DFT results

1. NbW4Mo [C2/m]: HSE06 hybrid DFT DOS within ~0.2 eV of E_F 0.300 states/eV per atom, shear modulus (VRH average) 144.7 GPa, VRH Young's modulus 373.9 GPa, VRH Poisson's ratio 0.292, longitudinal wave velocity of the polycrystalline aggregate 5.552 km/s, transverse sound velocity v_t of the polycrystalline aggregate 3.008 km/s